DFT results

At the DFT (r2SCAN) level, Mn4Cs3F12 [P4/mmm, no. 123] (remark: the magnetic order is undecided) shows a net moment of 0.00 μB/atom. At the DFT (r2SCAN) level, NaCl-type TmN (remark: 4f moments left out) shows a net moment of 0.00 μB/atom. At the DFT (r2SCAN) level, CrVH2 [C2/m, no. 12] shows a net moment of 0.00 μB/atom. According to DFT (r2SCAN), Ti2ZnN [P63/mmc] has a net moment of 0.00 μB/atom. According to DFT (r2SCAN), VMgO3 [Pnma, no. 62] has a net moment of 0.20 μB/atom. According to DFT-PBE, VMnB [Cmcm] has a net moment of 0.00 μB/atom. At the r2SCAN+U level, CePO4 [I4_1/a, no. 88] (remark: the magnetic order is undecided) shows a net moment of 0.17 μB/atom. According to DFT-PBE, VBaCs2Br6 [P2_1/c, no. 14] has a net moment of 0.00 μB/atom.